Calculated properties

antiperovskite Li3TeH
functional: r²SCAN-L
theoretical electronic band gap: 3.3 eV

cubic Laves phase NbCr2, uniaxial strain ε = +1.6% along [001]
functional: HSE06 hybrid DFT
theoretical electronic band gap: 0.0 eV